Simulation summary

* silicon, $\mathrm{Mg_{i}}$, charge +1, spin 1/2, about Td symmetry, nucleus: Si with 4 Si at 2.35 to 2.36 Å, 9.74 Å from the atom with the most spin, mean of 12 alike: r2SCAN on HSE06 geometries (remark: probably depends on the cell's size; sensitive to the k-mesh; the isotropic part lacks core polarization) A$_{iso}$(²⁹Si) -4.04 MHz, axial spin-dipolar term b of the ²⁹Si A-tensor (A∥ = a$_{iso}$ + 2b) -0.28 MHz
* zircon-type ZrSiO$_{4}$, $\mathrm{Y_{Zr}}$-$\mathrm{F_{O}}$ associate, charge +1, spin 1/2, about C1 symmetry, nucleus: Si with 4 O at 1.62 to 1.66 Å, 3.03 Å from the atom with the most spin: HSE06 (remark: the isotropic part lacks core polarization) A$_{iso}$(²⁹Si) 12.4 MHz, axial spin-dipolar term b of the ²⁹Si A-tensor (A∥ = a$_{iso}$ + 2b) -0.54 MHz